| Crystal | Symmetry | Method | Calculated band gap [eV] |
|---|---|---|---|
| CaZnGa6 | P4/mmm | r2SCAN | 0.0 |